Crystal & Space group & System & Method & Result \\
\hline
W$_2$MoS$_9$ & Cmmm & - & LAK & density of states within about 0.4 eV of the Fermi level 0.528 states/eV per atom \\
hexagonal Mo3ReS8 & P-6m2 & [11-20] axis strained uniaxially by +1% & PBE+D3(BJ) & density of states within about 0.4 eV of the Fermi level 0.258 states/eV per atom; energy relative to the unstrained cell 0.895 meV/atom; uniaxial stress, positive in tension 1.645 GPa \\
MoSTe & F-43m & - & GGA-PBE & density of states within about 0.4 eV of the Fermi level 0.655 states/eV per atom \\
Hf$_2$S$_2$TeSe & P3m1 & - & GGA-PBE & density of states within about 0.4 eV of the Fermi level 0.154 states/eV per atom \\
WPdSi & Cm & - & r²SCAN & density of states within about 0.4 eV of the Fermi level 0.523 states/eV per atom \\
Sr$_2$ZrRuO$_6$ & P4/mbm & +1% strain applied along the [110] axis & LDA & density of states within about 0.4 eV of the Fermi level 0.370 states/eV per atom; energy relative to the unstrained cell 0.817 meV/atom; uniaxial stress, positive in tension 2.205 GPa \\
Ti$_2$Nb$_3$CrN$_6$ & P3m1 & +1% strain applied along the [11$\bar{2}$0] axis & WC & density of states within about 0.4 eV of the Fermi level 0.420 states/eV per atom; spin polarisation near the Fermi level -1.84 %; largest spin moment on one atom 2.180 μB \\
Ti$_3$Ta$_3$Al$_2$C$_4$ & P$\bar{3}$m1 & shear strain of +3% between the [1$\bar{1}$00] and [0001] directions & LDA & density of states within about 0.4 eV of the Fermi level 0.314 states/eV per atom \\